DFT results

Q: What does AM05 give for KGaSnSeS3 [P1]?
A: The hole mass (harmonic mean over directions) is 1.059 m_e.

Task: estimate the DFT-r2SCAN result for BeZn2S2Se [I-4m2].
Answer: hole mass (harmonic mean over directions) 0.410 m_e

Task: estimate the DFT (LDA) result for ordered Cd0.25Zn0.75S0.75Se0.25 [P3m1].
Answer: hole mass (harmonic mean over directions) 0.311 m_e

Q: What does DFT-PBEsol give for CaZnPH [R-3m]?
A: The hole mass (harmonic mean over directions) is 0.266 m_e, the shear modulus (Hill average) is 50.35 GPa, the Young's modulus (Hill average) is 120.5 GPa, the elastic constant C11 is 148.3 GPa and the elastic constant C12 is 39.15 GPa.

Q: What does TM give for Rb2K2BeAsP [R3m]?
A: The hole mass (harmonic mean over directions) is 1.807 m_e and the energy of mixing from Rb2K2BeAs2 and Rb2K2BeP2 in the R-3m structure is 0.411 meV/atom.

Task: estimate the DFT-PBEsol result for Mg2Ag4Si2SeS7 [Pm] (remark: doubtful).
Answer: hole mass (harmonic mean over directions) 0.753 m_e

Task: estimate the DFT (LDA) result for Na2KAt3 [P-3m1].
Answer: hole mass (harmonic mean over directions) 0.592 m_e

Q: What does DFT-PBEsol give for In3Al2P4N [Imm2]?
A: The hole mass (harmonic mean over directions) is 0.219 m_e, the shear modulus (Hill average) is 39.00 GPa, the Young's modulus (Hill average) is 101.5 GPa, the Poisson's ratio (Hill average) is 0.301 and the Vickers hardness (empirical estimate) is 5.888 GPa.

Q: What does r2SCAN+D4 give for Rb2Ra2SO2 [C2/m] (remark: doubtful)?
A: The hole mass (harmonic mean over directions) is 1.245 m_e.

Q: What does PBEsol+D3(BJ) give for ordered Ca2AsCl0.5I0.5 [R-3m]?
A: The hole mass (harmonic mean over directions) is 0.531 m_e.

Task: estimate the DFT-r2SCAN result for Cu2CaGeS2Te2 [Fmm2] (remark: doubtful).
Answer: hole mass (harmonic mean over directions) 0.516 m_e

Q: What does DFT (LDA) give for K2TeO4 [I-42m] (remark: doubtful)?
A: The hole mass (harmonic mean over directions) is 8.451 m_e.

Task: estimate the DFT-PBEsol result for Fr2Mn2BrCl5 [Amm2] (remark: not the ground state; doubtful).
Answer: hole mass (harmonic mean over directions) 1.660 m_e

Task: estimate the DFT (LDA) result for ordered InP0.875As0.125 [R3m] (remark: doubtful: the gap is so narrow that the bands may be inverted).
Answer: hole mass (harmonic mean over directions) 0.095 m_e

Q: What does DFT-PBEsol give for Zn5Al2S8 [I-4m2]?
A: The hole mass (harmonic mean over directions) is 0.555 m_e, the shear modulus (Hill average) is 32.19 GPa, the Young's modulus (Hill average) is 82.71 GPa, the elastic constant C11 is 111.5 GPa and the elastic constant C12 is 27.79 GPa.

Task: estimate the PBEsol+D3(BJ) result for GeBiF5 [C2/c].
Answer: hole mass (harmonic mean over directions) 0.712 m_e

Q: What does DFT-PBEsol give for FrAgCu2TeSe [C2/m] ((2+2) SL)?
A: The hole mass (harmonic mean over directions) is 0.519 m_e, the shear modulus (Hill average) is 7.91 GPa, the Young's modulus (Hill average) is 20.46 GPa, the Poisson's ratio (Hill average) is 0.294, the longitudinal speed of sound in a polycrystal is 2.204 km/s and the transverse speed of sound in a polycrystal is 1.191 km/s.

Q: What does PBEsol+U+D3(BJ) give for Cd2BiSbO6 [R-3]?
A: The hole mass (harmonic mean over directions) is 1.359 m_e, the shear modulus (Hill average) is 61.63 GPa, the Young's modulus (Hill average) is 162.1 GPa, the elastic constant C11 is 267.5 GPa and the elastic constant C12 is 133.2 GPa.

Q: What does TASK give for Li2BiIO6 [Fm-3m]?
A: The hole mass (harmonic mean over directions) is 0.537 m_e.

Q: What does DFT-PBEsol give for Mg2PtO4 [Pbam] (remark: doubtful)?
A: The hole mass (harmonic mean over directions) is 2.968 m_e.

Q: What does BLYP give for AuCu2VSe4 [P-42m]?
A: The hole mass (harmonic mean over directions) is 0.648 m_e.

Task: estimate the DFT (LDA) result for KInS2 [I-4m2].
Answer: hole mass (harmonic mean over directions) 1.040 m_e

Q: What does DFT-PBEsol give for Cs2InBiI6 [R-3]?
A: The hole mass (harmonic mean over directions) is 0.057 m_e.

Task: estimate the DFT-PBEsol result for ordered BiAl0.75Ga0.25O3 [P-1].
Answer: hole mass (harmonic mean over directions) 1.729 m_e, shear modulus (Hill average) 92.70 GPa, Young's modulus (Hill average) 237.6 GPa, Poisson's ratio (Hill average) 0.282 and longitudinal speed of sound in a polycrystal 5.862 km/s